- amorphous InGaZnO4 (cooled at 3 K/ps), Zn atom (bonded to 4 O; 3.51 Å from the defect) at an O vacancy holding one H (charge -1; as H on metal; the missing O was bonded to 2 In and 1 Zn; nearest metals Zn at 1.4 Å, Ga at 1.5 Å, In at 2.4 Å, Zn at 2.9 Å and Zn at 3.5 Å): r2SCAN meta-GGA (remark: not checked against measurements; a learned potential made the glass; metals trap two of the electrons, and in HSE06 such forms are almost never as stable as charge +1; without the cell's charged background, about 0.2 eV higher per unit of positive charge; with the core hole its sign may differ) initial-state Zn 1s binding energy relative to the average for zinc in the defect-free film 0.01 eV, initial-state zinc 1s core-electron binding energy minus that of the same atom without the defect -0.54 eV
- amorphous oxide of In and Zn in the atomic ratio 1:3, Zn atom (bonded to 4 O; 3.91 Å from the defect) at an O vacancy holding one H (charge -1; as H on metal; the missing O was bonded to 1 In and 3 Zn; nearest metals Zn at 1.9 Å, Zn at 2.0 Å, Zn at 2.1 Å, In at 2.1 Å and Zn at 3.0 Å): r2SCAN meta-GGA (remark: not checked against measurements; a learned potential made the glass; it may ionize in a larger cell; metals trap two of the electrons, and in HSE06 such forms are almost never as stable as charge +1; without the cell's charged background, about 0.2 eV higher per unit of positive charge; with the core hole its sign may differ) initial-state Zn 1s binding energy relative to the average for zinc in the defect-free film 0.34 eV, initial-state zinc 1s core-electron binding energy minus that of the same atom without the defect 0.08 eV
- a-InGaZnO (In:Ga:Zn = 1:1:4), Zn atom (bonded to 5 O; to 4 O without the defect; 2.57 Å from the defect) at interstitial H (charge +1; as a hydroxyl; nearest metals Zn at 2.3 Å, Zn at 2.4 Å, Zn at 2.5 Å, Zn at 2.6 Å and In at 2.7 Å): r2SCAN meta-GGA (remark: not checked against measurements; a learned potential made the glass; without the cell's charged background, about 0.2 eV higher per unit of positive charge; with the core hole its sign may differ) initial-state Zn 1s binding energy relative to the average for zinc in the defect-free film -0.20 eV, initial-state zinc 1s core-electron binding energy minus that of the same atom without the defect 0.02 eV